Simulation summary

1. MgSiO3 (Ibam, no. 72), strained +2.25% in shear between [001] and [010]: GGA-PBEsol strain energy 1.016 meV per atom, shearing stress (τ) 1.028 GPa